HfO2 (space group Pca21), Mg on Hf's site, charge -1, spin 1/2, about C1 symmetry, nucleus: Hf with 7 O at 2.02 to 2.24 Å, 2.24 Å from the atom with the most spin by DD-PBE0 on HSE06 geometries (remark: this charge is never the stable one; the electron may be partly the host's own; the isotropic part lacks core polarization) => isotropic component of the ¹⁷⁷Hf hyperfine tensor -15.6 MHz, ¹⁷⁷Hf anisotropic hyperfine parameter b (A∥ = a + 2b) 0.31 MHz
hafnon (hafnium(IV) silicate), Hf vacancy adjacent to a Si-on-Hf antisite defect (V_{Hf}–Si_{Hf}), charge -1, spin 1/2, about C1 symmetry, nucleus: Hf with 8 O at 1.98 to 2.36 Å, 2.36 Å from the atom with the most spin by DD-PBE0 on HSE06 geometries (remark: the isotropic part lacks core polarization) => isotropic component of the ¹⁷⁷Hf hyperfine tensor -11.8 MHz, ¹⁷⁷Hf anisotropic hyperfine parameter b (A∥ = a + 2b) -0.49 MHz
HfZrO4 (space group Pc), W on Hf's site next to interstitial O, polar orthorhombic phase, Hf and Zr in alternate (001) planes, charge -1, spin 1/2, about C1 symmetry, nucleus: Hf with 7 O at 2.02 to 2.35 Å, 3.66 Å from the atom with the most spin by PBEsol on HSE06 geometries (remark: hardly checked against measurements for such a metal; the isotropic part lacks core polarization) => isotropic component of the ¹⁷⁷Hf hyperfine tensor 10.0 MHz, ¹⁷⁷Hf anisotropic hyperfine parameter b (A∥ = a + 2b) 0.55 MHz